Simulation summary

* YRu6As4 (P-6m2), Si substituting for As (9-fold site), 1 in 12: vdW-DF3-opt1 substitution energy -0.92 eV
* InIr₂W (No. 123), Pb_In, 1 in 8: PET-OMat-S (machine-learned potential) substitution energy 1.62 eV
* Sn₄Sr₃Zn₂ (No. 12), Sb_Sn (3-fold site), 1 in 12: GGA-PBEsol substitution energy -0.14 eV
* Hf₅Zn (No. 65), Zr_Hf (site 1 of 3), 1 in 30: r²SCAN substitution energy -0.14 eV
* Mo₃Ti₅ (No. 25), Ta_Ti (site 1 of 4), 1 in 20: HSE substitution energy -0.14 eV
* Pd₃Pt₅ (No. 166), Cu_Pd, 1 in 12: r²SCAN substitution energy -0.41 eV
* C₆Ta₃Ti₂V (No. 2), Nb_Ta (site 2 of 2), 1 in 6: GGA-PBEsol substitution energy 0.16 eV
* CdSe (No. 225), Li_Cd, 1 in 16: MACE-MPA-0+D3(BJ) (machine-learned potential) substitution energy -0.60 eV
* δ′-NTi₂, Na_Ti, 1 in 20: r²SCAN substitution energy 3.41 eV
* AlMgSn₂Sr (No. 119), Sb_Sn, 1 in 10: GGA-PBEsol substitution energy -0.22 eV
* PtTe (No. 166), Sn_Te, 1 in 14: HSE06+D3(BJ) (remark: doubtful: it includes the strain energy of another functional's geometry) substitution energy 0.26 eV
* CsCdInP2 (C2/m), Se substituting for P (3-fold site), 1 in 12: BEEF-vdW (remark: doubtful: it includes the strain energy of another functional's geometry) substitution energy -0.84 eV
* delafossite CuInO₂ (No. 166), Br_O, 1 in 14: rev-vdW-DF2 (remark: doubtful: it includes the strain energy of another functional's geometry) substitution energy 3.47 eV
* MoVSe4 (Pmma), Cl substituting for Se (next to 1 Mo and 2 V), 1 in 16: r²SCAN (remark: doubtful: it includes the strain energy of another functional's geometry) substitution energy -0.81 eV
* Pt₃Se₄ (No. 166), I_Se (site 2 of 2), 1 in 16: vdW-DF3-opt1 substitution energy 0.14 eV
* Cu2HgI4 (P-42m), In substituting for Hg, 1 in 4: GGA-PBEsol substitution energy 0.11 eV
* Sb4Te3 (C2/m), Pb substituting for Sb (site 4 of 4), 1 in 24: LDA substitution energy -0.44 eV
* V6GeSb (Pm-3), Si substituting for Ge, 1 in 4: SevenNet-0 (machine-learned potential) substitution energy -0.63 eV
* MoW₃ (No. 12), Pb_Mo, 1 in 8: r²SCAN (remark: doubtful) substitution energy 2.80 eV
* AgF₄Pd (No. 15), Se_F (2-fold site), 1 in 16: LDA (remark: doubtful: it includes the strain energy of another functional's geometry) substitution energy 1.87 eV
* Nb₂O₁₁SrV₂ (No. 8), Sn_V (site 1 of 2), 1 in 4: GGA-PBEsol substitution energy 6.45 eV
* IrO2 (Pa-3), Se substituting for O, 1 in 16: r²SCAN (remark: doubtful) substitution energy 3.60 eV
* Ir₃Mg₂Zr (No. 10), Hf_Zr, 1 in 8: optB88-vdW (remark: doubtful: it includes the strain energy of another functional's geometry) substitution energy -0.41 eV
* CsSe₈Ti₅ (No. 12), Bi_Se (site 3 of 4), 1 in 16: LDA (remark: doubtful: it includes the strain energy of another functional's geometry) substitution energy 2.45 eV
* double perovskite GeLa₂MgO₆, Ta_La, 1 in 6: HSE substitution energy 4.50 eV
* AlPdZr₂ (No. 123), Ta_Zr, 1 in 16: optB88-vdW (remark: doubtful: it includes the strain energy of another functional's geometry) substitution energy 0.68 eV
* YbMgSn (P31m), Ga substituting for Sn (next to 3 Mg and 6 Yb), 1 in 9: r²SCAN (remark: doubtful) substitution energy 0.49 eV
* AgCu4 (I4/mmm), Ni substituting for Cu (next to 12 Cu), 1 in 20: GGA-PBEsol substitution energy 0.01 eV
* rhombohedral BaCN₂, Pb_Ba, 1 in 12: HSE substitution energy 4.07 eV
* HfTi2NbN4 (P4mm), As substituting for N (next to 1 Hf, 4 Nb and 1 Ti), 1 in 16: PET-OMAD-S (machine-learned potential) substitution energy 4.44 eV
* AsB₄P₂Sb (No. 115), Te_As, 1 in 8: r²SCAN (remark: doubtful) substitution energy 2.60 eV
* TaN (P-62m), Ru substituting for Ta (6-fold site), 1 in 18: r2SCAN-L (remark: doubtful: it includes the strain energy of another functional's geometry) substitution energy 4.01 eV